acac/Ir(100), 1.19 nm² cell, acac: acetylacetonate / rev-vdW-DF2 (remark: not checked against measurements; at best metastable in rev-vdW-DF2; lies above a mixture of thinner and denser layers in rev-vdW-DF2) / mean formation energy per adsorbate at 4.2 per nm², referenced to CH4(g), H2O(g) and H2(g): 4.84 eV